Within LDA, orthorhombic Fe2Pd3Pt3 [Fmmm] (remark: not the ground state) is found to have a mean atomic volume of 13.8 Å^3/atom.